BaIn2P2 (space group P63/mmc) | DFT (r2SCAN) | magnetic moment per atom 0.0 μB/atom
BaCa₆O(PO₄)₄ (space group R3̄m, No. 166) | DFT (r2SCAN) | E_form -3.2 eV per atom
Ti₂Fe₃Ge (space group P6₃/mmc, No. 194) | DFT (r2SCAN) | G 97 GPa | Young's modulus (Y) 239 GPa
V2Rh5Ge (space group Pbam) | DFT (r2SCAN) (remark: the magnetic order is undecided) | maximum local magnetic moment 1.18 Bohr magnetons | saturation magnetization 0.00 T | abs((N_↑ − N_↓)/(N_↑ + N_↓)) at EF 0.00 % | magnetic energy difference ΔE = E_other − EFM (lowest-energy other order) -5 meV per magnetic atom
(001) Ba₈Sr₈Ti₁₅SnO₄₈ surface (space group Imm2, No. 44), another cut | DFT (r2SCAN) (remark: may be polar) | γ_surf 1.3 J/m²
Sc₂SbSe (space group Pnma, No. 62) | DFT (r2SCAN) | surface energy of the most stable facet and termination 0.81 J/m²
ordered Mg₀.₇₅Zn₀.₂₅O (space group P4̄3m, No. 215) | hybrid DFT (HSE06) | calculated Eg 4.5 eV
(101̄) SnSe₃ surface (space group P2₁/m, No. 11) | r²SCAN+rVV10 | electron work function 4.2 eV
SmTiCo₁₁ (space group Imm2, No. 44) | DFT (r2SCAN) | mass per unit volume 8.62 g/cc | decomposition energy ΔEd (compound minus competing phases) 9 meV/atom | total density of states (TDOS) at EF 0.73 per eV per atom
(311) rock salt gallium(II) telluride surface (space group Fm3̄m, No. 225) | r²SCAN+rVV10 | electron work function 4.9 eV
Cd(SeH)Br (space group P63mc) | r²SCAN+rVV10 | E_form -0.5 eV per atom
K₃TaSe₄ (space group Pnma, No. 62) | derived from HSE06, and from the study of self-trapping (r²SCAN+rVV10, with the carrier's self-interaction removed) | calculated band-gap energy reduced by the depth of the small hole polaron level 2.60 eV
double perovskite Sr₂GdRuO₆ | DFT (r2SCAN) | elongation of the equilibrium morphology 1 | degree of flatness of the equilibrium particle shape 1.029 | fraction of the Wulff shape covered by the predominant {hkl} family 24 % | weighted surface energy γ̄ (Wulff shape) 1.19 J/m² | nanoparticle formation energy (size 5 nm) -2.552 eV per atom | degree of sphericity of the equilibrium crystal habit 0.93
LiRu2B2 (space group Cmmm), (010) surface | the study of a molecule's splitting in DFT (r²SCAN, on a path from the gas that only a learned potential relaxed) (remark: on the Li side of (010)) | DFT-r2SCAN reaction barrier for H₂O dissociation starting from the free molecule and clean surface 0.00 eV
Cu₂InBSe₄ (space group I4̄, No. 82) | r²SCAN+rVV10 | mass per unit volume 5.81 g/cc | decomposition energy ΔEd (compound minus competing phases) 45 meV/atom | E_coh 3.83 eV per atom
Nd₂OsSi₂ (space group C2/m, No. 12) | DFT (r2SCAN) (remark: 4f moments left out; the magnetic order is undecided) | maximum local magnetic moment 0.11 Bohr magnetons | saturation magnetization 0.04 T | abs((N_↑ − N_↓)/(N_↑ + N_↓)) at EF 42 %
Fe₆Ga₂Al (space group C2/m, No. 12) | DFT (r2SCAN) | G 65 GPa | Young's modulus (Y) 170 GPa
Ag₂GeTeS₂ (space group Imm2, No. 44) | DFT (r2SCAN) | mass per unit volume 5.26 g/cc | decomposition energy ΔEd (compound minus competing phases) 25 meV/atom | E_coh 3.19 eV per atom
Cu₂Al₂TeS₃ (space group C2, No. 5) | hybrid DFT (HSE06) | magnetic moment per atom 0.0 μB/atom
Sr₂CuGeSi₂ (space group Fmmm, No. 69) | DFT (r2SCAN) | cell volume per atom 23 Å³ per atom
Mn₂RuGe (space group I4̄m2, No. 119) | DFT (r2SCAN) | E_form -0.3 eV per atom
(401̄) SrCu₂Sn₂ surface (space group C2/m, No. 12) | DFT (r2SCAN) | γ_surf 0.6 J/m²
Zn₂GaO₂N (space group Cmc2₁, No. 36), neutral zinc vacancy defect (Vac(Zn)) | DFT (r2SCAN) | ΔM_tot per vacancy 1.52 Bohr magnetons
Cd₇Ga (space group P6̄m2, No. 187) | DFT (r2SCAN) | G 14 GPa | Young's modulus (Y) 39 GPa